When monoclinic NiCu₆ intermetallic (space group C2/m) ([010] axis strained uniaxially by -0.75%) is calculated with r²SCAN+rVV10, the volume is 11.1 Å³/atom.

We ran N12 on Sc3Ti5N8 (space group R-3m) (+2% uniaxial strain along [1-100]) and found that its density of states within about 0.4 eV of the Fermi level is 0.387 states/eV per atom.

When C28H16N2 (space group C2/c) (at 6 GPa) is calculated with HSE06+D3(BJ), the calculated smallest direct gap is 2.034 eV.

We ran r²SCAN+D3(BJ) on monoclinic C₁₆H₈Br₂P₂O₂ (space group P2₁/c) (remark: doubtful: the cells may differ in a second way, such as a distortion that only some of them made, so their differences needn't come from the stated change) and found that its lowest optical phonon at the zone centre (negative if imaginary) is -42.58 cm⁻¹.